formula; space group; functional; result
Ti3Nb2Mn3; Immm, No. 71; r2SCAN; "nearest neighbours (Ti–Mn) 2.58 Å; nearest neighbours (Nb–Nb) 2.70 Å"
Bi2CuFeO6; R3; r2SCAN+U; elastic constant (C15) 1.6 GPa